[HSEsol] HfS3Se5Sn3 [P3m1, No. 156], +1.5% uniaxial strain along [11-20]: calculated band gap = 1.03 eV